First-principles data

PBE0-D3(BJ)//ωB97X-D3(BJ) gives the gas-phase dissociative ionization e⁻ + IrH(chd) → IrH⁺ + chd + 2 e⁻ (chd: 1,3-cyclohexadiene) (remark: not checked against measurements) a reaction threshold energy from thermochemistry at 0 K of 11.92 eV.

HSE06 ΔSCF on r²SCAN geometries gives a hydroxyl's O at an O vacancy holding two H (charge +2) in amorphous In-Ga-Zn oxide (In:Ga:Zn = 5:1:6) (remark: a learned potential made the glass; some sites include a lasting rearrangement of the glass) a site-to-site variation (1σ) in the O 1s core-level shift across 4 sites of 0.37 eV.

ωB97M-V/SMD//B3LYP-D4 gives the fourth transition state in the aqueous cleavage of the Si-N bond of Si(NH2)F2-NHSiH3 (a cluster model of silicon nitride) by HF with H3O⁺ (3 further explicit waters, etchant at 1 mol/L, its parts already together, associative path; at this point: Si-F forms and 2 H transfers) a Si–N(leaving group) Wiberg bond index of 0.48, a partial charge on the central Si from IAO population analysis of 1.93 e, an intrinsic atomic orbital (IAO) charge of the departing nitrogen of -0.93 e and a bond order (Wiberg) of the nascent Si–F bond of 0.12.

CCSD(T)//PBE0-D3(BJ) predicts that the gas-phase reaction SiF4(OMe2) → SiF4 + Me2O (remark: not checked against measurements; a ligand is only loosely held) has a BDE at 298 K of 18.8 kJ mol⁻¹.

transition-state theory on rev-vdW-DF2//r²SCAN+rVV10 gives the reaction O-H* + GaCl3 → O-GaCl2* + HCl on a-SiO2 with a surface OH coverage of 4.1 per nm² (at a gas pressure of 10 Pa, in a 1.45 nm² simulation cell) (remark: this method missed its lab check on sticking probabilities; one patch of a glass that a learned potential made; the reference surface relaxed to a lower form; the slab has a lower form) a log10 of the reverse rate constant in s⁻¹ at 250 °C of 12.4 and a log10 of the reactive sticking probability at 250 °C of -1.5.

r²SCAN predicts that Ge on In's site in bixbyite In2O3 (Ia-3) (S6-symmetric In site, charge +1) has a Ge displacement from the ideal lattice site of 0.00 Å.

r²SCAN+rVV10 predicts that a shorted capacitor of tetragonal (P4mm) BaTiO3 (001) between Cr(001) electrodes (16 cation planes thick, ending in TiO2 below and BaO above, bcc Cr strained to fit the film, single domain, polarized away from the top interface, planes counted from the interface that the polarization points away from) (remark: not checked against measurements; an interface reacted) has a DOS at the Fermi level in cation layer 13 of 0.0026 per eV per cation, a DOS at the Fermi level in cation layer 14 of 0.19 per eV per cation, a DOS at the Fermi level in cation layer 15 of 0.011 per eV per cation and a DOS at the Fermi level in cation layer 16 of 0.40 per eV per cation.

HSE06 on r²SCAN geometries predicts that a Zn atom (bonded to 5 O; 2.95 Å from the defect) at interstitial H (charge -1; as a hydroxyl; nearest metals Zn at 2.4 Å, Ga at 2.5 Å, In at 2.6 Å, In at 2.7 Å and Zn at 3.0 Å) in amorphous InGaZnO4 generated with a cooling rate of 3 K/ps (remark: such values missed their lab check; a learned potential made the glass; it may ionize in a larger cell; metals trap two of the electrons, and in HSE06 such forms are almost never as stable as charge +1; includes a lasting rearrangement of the glass) has a ⁶⁷Zn quadrupole coupling C_Q (eQV_zz/h) of -28.7 MHz.

transition-state theory on rev-vdW-DF2//r²SCAN+rVV10 predicts that the reaction O-H* + Ta(NtBu)(NEt2)3 → O-Ta(NtBu)(NEt2)2* + HNEt2 (first ligand exchange) on hydroxylated hexagonal-phase La2O3 (0001) (OH coverage = 10.0 nm⁻²) (cell cross-section 1.20 nm² parallel to the surface) (remark: r2SCAN+rVV10 missed its lab check on barriers; crowded by its periodic images) has a log10(k/s⁻¹) from the adsorbed state at 100 °C of 10.3, a log10(k/s⁻¹) from the adsorbed state at 200 °C of 10.8, a log10(k/s⁻¹) from the adsorbed state at 300 °C of 11.1 and a log10(k/s⁻¹) from the adsorbed state at 400 °C of 11.4.

ωB97M-V//ωB97X-D3(BJ) predicts that the gas-phase dissociation HfF4(C2H4)⁺ (in loosely held pieces) → HfF4 + C2H4⁺ (remark: not checked against measurements) has a dissociation energy at 0 K of 0.41 eV.

B2GP-PLYP-D3(BJ)//ωB97X-D3(BJ) predicts that the gas-phase dissociative ionization e⁻ + MoCp2H → MoCp2⁺ + H + 2 e⁻ (remark: not checked against measurements) has a reaction threshold energy from thermochemistry at 0 K of 8.62 eV.

r²SCAN-D4//ωB97X-D3(BJ) predicts that the gas-phase dissociative ionization e⁻ + SiMeCl3 → SiMeCl2⁺ + Cl + 2 e⁻ (remark: not checked against measurements) has a reaction threshold energy from thermochemistry at 0 K of 12.04 eV.

PW6B95-D3(BJ)//ωB97X-D3(BJ) predicts that the gas-phase protolysis MoO2Cl2 + H2O2 → MoO2(OOH)Cl + HCl (remark: the same calculation in ωB97M-V missed its lab check on transition metals' reaction enthalpies) has an enthalpy change of the reaction at 298 K of 15.4 kJ mol⁻¹.

RPBE on rescaled rev-vdW-DF2 geometries predicts that substitutional F on the Ti site 4.5 Å below the Si-terminated C49-TiSi2(021) surface (axes a < c < b, F relaxes off the site) (remark: the same calculation in rev-vdW-DF2 missed its lab check on pure metals; the real surface would probably be partly covered by its own adatoms) has an E_f(F_Ti) vs. HF(g) − 0.5 H2(g) and solid Ti of 4.33 eV.

r²SCAN+rVV10 with PBEsol's Born charges and ε∞ gives rutile TiO2 with 1 Al for Ti and 1 Ta for Ti in 8 formula units (lowest arrangement found, (101) film clamped to the lattice of SnO2, space group P1, the ideal rutile cell's axes, single domain at 0 K and fixed strain) (remark: this method missed its lab check; a very soft mode makes the permittivity uncertain normal to the film; for one orientation of the dopants; the cell is polar, so this may be a frozen ferroelectric's response; undoped rutile TiO2 comes out much too soft) an average static permittivity ⟨ε_s⟩ of 132, a static ε_r perpendicular to the film surface of 97.3, an a-axis static dielectric constant of 177, an ε_b(0) of 131 and a total (ionic + electronic) dielectric constant in the c direction of 89.0.

rev-vdW-DF2 gives adsorbed AlCl4 on Al/Ir-terminated IrAl(110) an adsorbate net charge from Bader charge analysis of -0.62 e, a work-function difference between the surface with and without the adsorbate, one adsorbate per 1.02 nm² of 0.36 eV and an ω_max of the adsorbate (harmonic) of 560 cm-1.